DFT results

Ga11P9Se2S (space group I212121, orthorhombic); HSE06 hybrid DFT; formation energy per atom: -0.6 eV atom⁻¹